Computed values

Mo self-diffusion in bulk bcc Mo
functional: r²SCAN
remark: this method missed its lab check
Mo monovacancy formation energy: 3.06 eV
self-interstitial formation energy in Mo: 7.97 eV